First-principles data

At the r2SCAN meta-GGA level, ScHf3Pt12 [P4/mmm, No. 123] shows a formation enthalpy of -1.16 eV/atom.
At the r²SCAN+rVV10 level, Cs4VPo4 [P4_2/nmc, No. 137] shows a number of 5p electrons per cesium atom in filled states of 6.0, a band center ε_5p − E_VBM of occupied Cs states of -8.98 eV, a number of 3d electrons per vanadium atom in filled states of 3.7, a band center ε_3d − E_VBM of occupied V states of -1.66 eV, a number of 6p electrons per polonium atom in filled states of 4.9 and a band center ε_6p − E_VBM of occupied Po states of -1.43 eV.
According to r²SCAN+rVV10, Rb2CeSnTe4 [P2/m, No. 10] has a net spin moment of 0.13 μB/atom.
At the r²SCAN+U+rVV10 level, Ge3VCl9 [Cc] shows an average Bader volume of Ge of 20.4 Å³, an average Bader volume of V of 9.4 Å³ and an average Bader volume of Cl of 29.6 Å³.
According to r²SCAN+rVV10, In2TaNb2S6 [R32, No. 155] has an elastic stiffness constant C11 of 154 GPa, an elastic stiffness constant C12 of 39.7 GPa, an elastic stiffness constant C13 of 9.8 GPa, an elastic stiffness constant C33 of 28.5 GPa, an elastic stiffness constant C44 of 16.6 GPa and an elastic stiffness constant C14 of 1.0 GPa.
At the r2SCAN meta-GGA level, LaZnSnH [P4/nmm, No. 129] shows an unscreened intraband plasma energy of 2.12 eV, a lowest principal unscreened plasma frequency of 1.50 eV, an energy of the lowest plasmon mode of 13.31 eV, a solar absorptance of an opaque sample of 47 %, a visible light transmission (VLT) through a 10 nm film of 18 % and a spectral width of the indefinite-permittivity range of 0.00 eV.
At the r2SCAN meta-GGA level, indium titanate [Pnma, No. 62] shows an electron band mass of 0.32 m₀.
At the r²SCAN+U+rVV10 level, KInVCl6 [P-31c, No. 163] shows a net spin moment of 0.00 μB/atom.
According to r2SCAN meta-GGA, K5NbO4Cl2 [Amm2, No. 38] has a theoretical lowest direct bandgap of 4.62 eV.
At the r²SCAN+U level, Sr3CoRhO6 [C2/c] shows a bulk elastic modulus of 116 GPa.
According to r2SCAN meta-GGA, CuCo4AlSe8 [F-43m, No. 216] has a formation enthalpy of -0.45 eV/atom.
According to r2SCAN meta-GGA, LaMg4Zn2 [Cmmm, No. 65] has a spectral width of the indefinite-permittivity range of 0.00 eV and an avg. Im ε_inter for λ from 800 to 2500 nm of 40.